monoclinic gallium sesquisulfide (Cc), Ga-site Al (Al$_{Ga}$) (site 1 of 2), 1 in 16 | HISS | theoretical largest energy gap near the Fermi level: 3.534 eV | theoretical E$_{LUMO}$ − E$_{HOMO}$: 3.534 eV; vs experiment: undoped Ga2S3 (Cc): band gap = 3.2 eV
SrGe2 (Pnma), Ba substituting for Sr (9-fold site), 1 in 8 | DFT-HSE06 | theoretical largest energy gap near the Fermi level: 0.857 eV | theoretical E$_{LUMO}$ − E$_{HOMO}$: 0.857 eV
ordered Mg$_{0.5}$Zn$_{0.5}$S$_{0.75}$Te$_{0.25}$ (P3m1), neutral F at an interstitial site (F$_{i}$), 32-atom cell | PBE0 (remark: doubtful) | theoretical largest energy gap near the Fermi level: 1.106 eV | net μ$_{spin}$ per cell: 0.000 μ_B | largest single-site spin moment (m$_{max}$): 0.000 μ_B
FH$_{3}$K$_{4}$ (I4/mmm), neutral H vacancy (V$_{H}$) (site 2 of 2), 32-atom cell | RS-DDH | theoretical largest energy gap near the Fermi level: 2.900 eV | theoretical E$_{LUMO}$ − E$_{HOMO}$: 2.438 eV | net μ$_{spin}$ per cell: 1 μ_B | largest single-site spin moment (m$_{max}$): 0.015 μ_B
ordered Sc$_{0.5}$In$_{0.5}$N (Pmc2$_{1}$), neutral native Sc interstitial (Sc$_{i}$), 32-atom cell | DFT-r2SCAN | theoretical largest energy gap near the Fermi level: 1.012 eV | theoretical E$_{LUMO}$ − E$_{HOMO}$: 0.000 eV
orthorhombic perovskite scandium orthoaluminate, Al-site Ta (Ta$_{Al}$), 25% Ta | DFT-HSE06 | theoretical largest energy gap near the Fermi level: 4.026 eV | theoretical E$_{LUMO}$ − E$_{HOMO}$: 1.301 eV
ordered W$_{0.2}$Mo$_{0.8}$S$_{0.8}$Se$_{1.2}$, Se-site Sb (Sb$_{Se}$) (site 1 of 6) in a sheet, 1 in 12 | HISS (remark: doubtful: a hybrid seldom loses a moment, so this one has probably kept a false state from its start) | theoretical largest energy gap near the Fermi level: 1.733 eV | theoretical E$_{LUMO}$ − E$_{HOMO}$: 0.000 eV | net μ$_{spin}$ per cell: 0.000 μ_B | largest single-site spin moment (m$_{max}$): 0.227 μ_B
Ga6P5Sb (Cm), In substituting for Ga (site 1 of 4), 1 in 18 | DFT-PBEsol | theoretical largest energy gap near the Fermi level: 0.446 eV | theoretical E$_{LUMO}$ − E$_{HOMO}$: 0.446 eV